Simulation summary

the intermediate in the aqueous cleavage of the Zn-O bond of Zn(OH)(H2O)2-OGa(OH)2(H2O) (a cluster model of an oxide of In, Ga, Zn or Sn, such as IGZO or ITO) by HCl, 3 further explicit waters, etchant at 1 mol/L, its parts already together, a path on which the metal first binds the new group; at this point: with the bond whole and a new group other than water on the metal; ωB97M-V/SMD//B3LYP-D4; WBI(Zn–O_leaving) 0.15; IAO net charge q(Zn) of the central atom 1.51 e; net atomic charge of the leaving O from IAO population analysis -0.98 e; Wiberg bond order (WBO) of the new zinc–chlorine bond 0.30
(101) surface of α-cristobalite SiO2 with 4.9 Q³ silanols/nm², band of the bend of OH bonded to Hf (mixed with the torsion of OH bonded to Si; one mode per cell) at the reacting site after the step O-HfCl3* + H2O → O-HfCl2(OH)* + HCl (earlier: HfCl4 binds at O-H and loses Cl as HCl), A_cell = 1.6 nm²; r2SCAN+rVV10 (remark: not checked against measurements; the product may have lower forms); per-cell infrared absorption intensity for light polarized normal to the surface 20 km/mol
amorphous Al2O3 with 7.2 × 10¹⁴ F atoms/cm², MoOCl4 adsorbed, slab cell with a surface area of 1.11 nm²; ωB97M-V//r2SCAN+rVV10 (remark: not checked against measurements; includes a rearrangement of the surface; one patch of a glass that a learned potential made; the slab has a lower form); E_ads of the molecule (negative = bound) -1.32 eV
transition state of the gas-phase abstraction Ru(cymene)(chd) + H → Ru(cyclo[CH2CHCHCHCHCH])(cymene) + H2, doublet path; chd: 1,3-cyclohexadiene, cymene: p-cymene; ωB97X-D3(BJ); C···H separation in the bond undergoing cleavage 1.28 Å; Mayer bond order (MBO) of the C–H bond being broken 0.55; H···H distance (forming bond) 1.01 Å; forming H···H Mayer bond order 0.39
e + S(O)H → O + SH+ + 2e (dissociative ionization, gas phase); CCSD(T)//ωB97X-D3(BJ) (remark: not checked against measurements); thermodynamic threshold (T = 0 K) 14.45 eV
GaN (P63mc), Cr on Ga's site at the threading mixed (a+c) dislocation, Burgers vector 1/3⟨11-23⟩, line along [0001], glide plane (1-100), lowest core structure found, one defect per 10.4 Å of line; HSE06 on r2SCAN geometries (remark: the same calculation in r2SCAN missed its lab check in Si; may not be converged with the cell's size; the clean core glided as it trapped holes); binding energy to the dislocation (positive = attractive) at a Fermi level 1 eV above the VBM 1.57 eV; binding energy to the dislocation (positive = attractive) at a Fermi level 2.79 eV above the VBM 1.61 eV
Y3Au2 (P4/mbm, no. 127), geometry optimized at the r²SCAN level; r2SCAN + spin-orbit coupling; ρ₀λ product along a (constant mean free path approximation) 55.8 ×10⁻¹⁶ Ω m²; c-axis ρ₀λ figure of merit in the constant-mean-free-path approximation 21.6 ×10⁻¹⁶ Ω m²; ρ·λ (constant-MFP model, with ρ taken as 3/Tr σ) 36.5 ×10⁻¹⁶ Ω m²
2H-phase MoS2 (P63/mmc) with 2% Ta-for-Mo substitution (dopant concentration 3.7×10²⁰ cm⁻³), non-SOC calculation, bulk layered phase, ordered array of charge-neutral dopants, undoped lattice constants from r2SCAN+rVV10; LAK on r2SCAN+rVV10 geometries (remark: not checked against measurements); hole Fermi energy E_v − E_F of the undoped host at equal hole density in the rigid-band approximation 0.243 eV; rigid-band density of states at the Fermi level of the undoped host at the same hole concentration 2.3e+21 per eV per cm³